First-principles data

formula & case & functional & remark & result \\
\hline
rhodium thermal ALD on the Rh(111) surface by alternating Rh(CH2CHCH2)3 and CH3CH2OH pulses & doses: 10 Pa for 2 s then 100 Pa for 10 s, with 5 s purges & a mean-field microkinetic model on optB88-vdW//rev-vdW-DF2 (worse than guessing on published processes) & this model missed its lab check; the model has no sink for the precursor's carbon, so any that stays limits growth; no growth of Rh, with solid C favoured; that may be false, as this functional puts deposition too far uphill & net Rh growth per cycle (100 °C) 0.00 atoms/nm²; net Rh growth per cycle (200 °C) 0.00 atoms/nm²; net Rh growth per cycle (300 °C) 0.00 atoms/nm²; net Rh growth per cycle (400 °C) 0.020 atoms/nm² \\
RhSi deposition by thermal ALD on (011)-oriented, silicon-terminated RhSi (isostructural with MnP, b < a < c) exposed to RhF6 and then SiH2I2 in each cycle & doses: 10 Pa for 2 s then 100 Pa for 10 s, with 5 s purges & a mean-field microkinetic model on RPBE//rev-vdW-DF2 (worse than guessing on published processes) & this model missed its lab check; some by-products' volatility is assumed; saturation is unsure, as dense layers rebuild the surface; no growth of RhSi; that may be false, as this functional puts deposition too far uphill & net Rh growth per cycle (200 °C) 0.00 atoms/nm²; net Si growth per cycle (200 °C) 0.00 atoms/nm² \\